Calculated properties

manganese chloride MnCl₂ [P4/nbm]
functional: LMBJ
total magnetic moment per atom: 0.00 Bohr magnetons per atom